Within DD-PBE0 on HSE06 geometries, the point defect Sb_Hf in HfZrO4 (Pc, No. 7) (polar orthorhombic phase, Hf and Zr in alternate (001) planes, charge -2, spin 1/2, about C1 symmetry, nucleus: Zr with 7 O at 2.08 to 2.29 Å, 3.33 Å from the atom with the most spin) (remark: hardly checked against measurements for such a metal; this charge is never the stable one; a lower, rearranged state exists; the orbital term is left out, and may be large; the isotropic part lacks core polarization) is found to have an anisotropic component (A∥ − A_iso)/2 of the ⁹¹Zr hyperfine tensor of -8.97 MHz.
The V_O-N_O associate in baddeleyite (ZrO2) (charge 0, spin 1/2, on the O site with 4 Zr at a mean 2.21 Å and the O site with 3 Zr at a mean 2.09 Å, about C1 symmetry, nucleus: Zr with 5 O at 2.06 to 2.29 Å and 1 N at 2.09 Å, 3.48 Å from the atom with the most spin) was studied in r²SCAN on HSE06 geometries (remark: hardly checked against measurements for such a metal; the orbital term is left out, and may be large; the isotropic part lacks core polarization; in a test radical the isotropic part was over 25% off the all-electron value), where its anisotropic component (A∥ − A_iso)/2 of the ⁹¹Zr hyperfine tensor equals -8.63 MHz.